## Ti2VPd (P4/mmm), (102) surface
r2SCAN results
vacuum work function: 4.25 eV

## tetragonal AgPb$_{2}$(100) surface (I4/mcm, no. 140)
r2SCAN results
vacuum work function: 3.92 eV